reaction Ru(CH2CHCH2)2(cod)* → Ru(CH2CHCH2)(cod)* + CH2CHCH2* on Ru(0001) precovered with 7.5 CO per nm², 1.59 nm² cell, cod: 1,5-cyclooctadiene by r²SCAN+rVV10//rev-vdW-DF2 (remark: the same calculation in rev-vdW-DF2 missed its lab check on clean surfaces' barriers; the barrier may be too high, as the path starts above the reactants' lowest state; the saddle has no imaginary mode on a rigid slab; a lower path may have been missed; the saddle is mainly another motion than the bond's breaking) -> activation barrier from the adsorbed reactant 0.73 eV
formation of OOH* and H* from H$_{2}$O$_{2}$* on the Rh(111) slab with EtCp preadsorbed at a surface density of 1.9 nm⁻², periodic surface cell of 1.57 square nanometres by r²SCAN+rVV10//rev-vdW-DF2 (remark: the same calculation in rev-vdW-DF2 missed its lab check on clean surfaces' barriers; the slab's lower magnetic state isn't used; a reactant or product has no intact minimum) -> activation barrier from the adsorbed reactant 0.53 eV
the reaction CHCCHCC* → CHCCHC* + C* on Ir(100) by optB88-vdW//rev-vdW-DF2 (remark: the same calculation in rev-vdW-DF2 missed its lab check) -> activation barrier from the adsorbed reactant 1.30 eV
reaction Cu(Me-amd)* → Cu(CH3NC(CH2)NCH3)* + H* on Al/Cu-terminated θ-CuAl2(101), Me-amd: N,N'-dimethylacetamidinate by r²SCAN+rVV10//rev-vdW-DF2 (remark: the same calculation in rev-vdW-DF2 missed its lab check) -> activation barrier from the adsorbed reactant 1.56 eV, energy of the transition state relative to the gas-phase reactant -3.90 eV